Computed values

The (0001) surface of FeNi3 in P63/mmc (ending in FeNi3 over FeNi3) was studied in r²SCAN, where its outer atoms move out from slab middle (Fe) equals -0.04 Å and its outer atoms move out from slab middle (Ni) equals -0.03 Å.
The (110) surface of Ca2PdO4 in Pbam (ending in Ca over O and O) was studied in r²SCAN, where its outer atoms move out from slab middle (Ca) equals -0.30 Å.
C$_8$H$_8$Cu$_2$N$_8$(10$\bar{2}$) surface in P2$_1$/c (terminated by N (out of CNH), with CH (out of CNH) and H beneath) was studied in r²SCAN+rVV10, where its outer atoms move out from slab middle (N) equals -0.22 Å.
Within r²SCAN, the (001) surface of Pd5GaAs in P4/mmm (ending in half a plane of As over 2 Pd) is found to have an outer atoms move out from slab middle (As) of -0.27 Å.